Simulation summary

ωB97M-V/SMD//B3LYP-D4 with no outer waters predicts that aqueous [Ti(NO3)(H2O)5]²⁺ (pentagonal bipyramidal, doublet, ligand bound by 2 O; ligand, in any protonation state: nitrate) has a HOMO eigenvalue of -9.592 eV, a LUMO energy (may be a diffuse state) of -0.013 eV, a continuum solvation free energy ΔG_solv of -982.3 kJ/mol and a dipole moment in the center-of-mass frame of 18.38 D.